First-principles data

* Hf4N3 (space group R-3m): r²SCAN density 13.55 g/cm³, energy above competing phases 7 meV/atom, cohesive energy 7.38 eV/atom, states at Fermi level 0.29 per eV per atom
* LiErS2 (lithium erbium sulfide) (space group R-3m, no. 166): r²SCAN density 4.97 g/cm³, energy above competing phases -65 meV/atom